{"compound": "TlBa2TaO6", "space_group": "Fm-3m, no. 225", "method": "hybrid DFT (HSE06)", "calculated bandgap energy [eV]": 4.0}
{"compound": "Zn3Mn9O16", "space_group": "P-4m2, no. 115", "method": "r2SCAN+rVV10, with HSE06's ε∞", "highest zone-centre phonon wavenumber with the longitudinal-optical (LO) correction [1/cm]": 733}
{"compound": "Y3Ni4B4C3", "space_group": "I4/mmm, no. 139", "method": "DFT (r2SCAN)", "plasma frequency anisotropy ωp,mid/ωp,max along the principal axes": 1, "flat-surface absorptance averaged over the solar spectrum [%]": 48, "visible light transmission (VLT) at 200 nm film thickness [%]": 0.00, "plasmonic quality factor −ε1/ε2 at 555 nm": 0.03, "reflectance at 555 nm [%]": 50, "reflectance difference between polarizations at 555 nm [points]": 17}
{"compound": "Al3Si", "space_group": "Pm-3m, no. 221", "method": "DFT (r2SCAN)", "Fermi velocity (RMS average) [10⁵ m/s]": 14.48}